DFT results

cubic LaAlO3 (space group Pm-3m)
functional: PBEsol
lowest optical-branch frequency at the BZ center (negative for an imaginary mode): 150.2 cm⁻¹